1. monoclinic Ba$_{3}$La$_{2}$Sb$_{4}$ (#14): r²SCAN density ρ 5.71 g/cm3, energy above the convex hull of competing phases 43 meV/atom, cohesive energy per atom 4.07 eV per atom
2. As2TeSeS (P21/c): r2SCAN+rVV10 density ρ 4.77 g/cm3, energy above the convex hull of competing phases 11 meV/atom, cohesive energy per atom 2.97 eV per atom
3. Ta2O5(CO2) (P21/c): r2SCAN+rVV10 density ρ 6.45 g/cm3, energy above the convex hull of competing phases 39 meV/atom, cohesive energy per atom 7.00 eV per atom
4. orthorhombic Mn$_{2}$Rh$_{2}$S$_{5}$ (#29): r2SCAN+rVV10 density ρ 4.98 g/cm3, energy above the convex hull of competing phases 30 meV/atom, cohesive energy per atom 4.59 eV per atom
5. monoclinic Ge$_{2}$Sb$_{2}$Te$_{2}$Se$_{3}$ (#12): vdW-DF3-opt2 density ρ 5.93 g/cm3, energy above the convex hull of competing phases 44 meV/atom
6. Co3Ga2 (R-3m): PBEsol density ρ 9.12 g/cm3, energy above the convex hull of competing phases 124 meV/atom, DOS at E$_{F}$ 0.84 per eV per atom
7. orthorhombic Ba$_{6}$Si (#63): r²SCAN density ρ 3.65 g/cm3, cohesive energy per atom 2.57 eV per atom, DOS at E$_{F}$ 0.74 per eV per atom
8. trigonal WZn$_{3}$As$_{4}$ (#156): r2SCAN+rVV10 density ρ 7.18 g/cm3, energy above the convex hull of competing phases 275 meV/atom, cohesive energy per atom 3.11 eV per atom, DOS at E$_{F}$ 0.28 per eV per atom
9. monoclinic Ca$_{3}$TiO$_{5}$ (#9), ISPIN = 1: r²SCAN density ρ 3.53 g/cm3, cohesive energy per atom 6.09 eV per atom
10. orthorhombic WFeB (#62), ISPIN = 1: r²SCAN density ρ 13.63 g/cm3, cohesive energy per atom 6.47 eV per atom, DOS at E$_{F}$ 0.929 per eV per atom
11. orthorhombic VMn$_{2}$GeC (#63): r²SCAN density ρ 6.92 g/cm3, cohesive energy per atom 4.75 eV per atom, DOS at E$_{F}$ 0.345 per eV per atom
12. monoclinic PrZn$_{3}$MnN$_{4}$ (#10): r²SCAN density ρ 6.70 g/cm3, energy above the convex hull of competing phases 36 meV/atom, DOS at E$_{F}$ 0.06 per eV per atom